Simulation summary

RbBaPuCl6 (rubidium barium plutonium chloride) [P-31c]; r²SCAN+rVV10 shifted to the HSE06 gap; refractive index at 589 nm (across c): 1.61; refractive index at 589 nm (along c): 1.58
La4CBi2 [I4/mmm]; r²SCAN+rVV10; states at Fermi level with spin-orbit coupling: 0.78 per eV per atom
RhPd3B2 (rhodium palladium boride) [C2/m]; r²SCAN; mean Bader charge (Rh): -0.21 e; mean Bader charge (Pd): -0.10 e; mean Bader charge (B): 0.25 e
Ta4GeC2Sb [P-6m2]; r²SCAN; volume: 14.9 Å³ per atom
RbLiTeS3 [Cmcm]; r²SCAN+rVV10; volume: 24.1 Å³ per atom
Sr2PdSb3 [Pmm2]; r²SCAN+rVV10; permittivity at 633 nm (ε1): -0.76; permittivity at 633 nm (ε2): 19
intermetallic MnGa3 [P42/mnm]; r²SCAN; volume: 16.6 Å³ per atom
intermetallic LaRh4Zn8 [I4/mmm]; r²SCAN; electrons per atom (filled shells, La 5d): 2.6; band centre from the Fermi level (filled shells, La 5d): -2.91 eV; electrons per atom (filled shells, La 4f): 0.2; band centre from the Fermi level (filled shells, La 4f): -2.20 eV; electrons per atom (filled shells, Rh 4d): 8.7; band centre from the Fermi level (filled shells, Rh 4d): -2.36 eV